monoclinic Ta2Nd2O7Cl2 (C2/m) | r2SCAN (remark: 4f moments left out) | net spin moment: 0.00 Bohr magnetons per atom
orthorhombic sodium vanadium oxide (Na5VO5) (Pbcm) | Boltzmann equation in r2SCAN | wave-like tunneling fraction of the lattice thermal conductivity at 300 K from the Boltzmann transport equation with r2SCAN: 30.79 % | κph anisotropy ratio (max/min, 300 K, r2SCAN-BTE): 1.31 | minimum principal component of κph(300 K) from the BTE at the r²SCAN level: 1.65 W/m-K | mode-averaged phonon linewidth normalized by frequency at 300 K with the r2SCAN meta-GGA: 3.7 % | average κL (r2SCAN, 300 K): 1.95 W/m-K
CaCu4Al8 (I4/mmm) | r2SCAN | r2SCAN resistivity of a square wire of width 8 nm at 300 K, including any spin-orbit correction: 26.1 μΩ cm | Drude relaxation time at 300 K (r2SCAN, with any spin-orbit correction): 22.5 fs | Ziman resistivity ρe-ph at T = 77 K (r²SCAN plus SOC correction, if any): 1.14 μΩ cm | ħω_p (r2SCAN, incl. any SOC correction): 4.60 eV | phonon-limited TCR at 300 K (r2SCAN, including any SOC correction): 0.392 % per K | resistivity anisotropy ρ_max/ρ_min (r2SCAN, with any spin-orbit correction): 1.06
orthorhombic barium bismuth indium sulfide (Ba2BiInS5) (Cmc2_1) | r2SCAN+rVV10 | volumetric mass density: 5.15 g/cm^3 | E_hull (compound itself excluded from the hull): -21 meV atom⁻¹ | E_coh: 4.30 eV per atom; vs experiment: density 5.118 g/cm³ (single crystal, 293 K, X-ray density, single-crystal X-ray diffraction)